compound, space group, method, largest spin moment on one atom [μB]
Mg5Mn2Se3Te4, R3m, HSE06 hybrid DFT, 4.514